- ε1-Cu3Ge, (001) surface: DFT (r2SCAN) surface formation energy 1.04 J/m²
- TiVMoN3 (R3), (11-20) surface: DFT-PBEsol surface formation energy 3.13 J/m²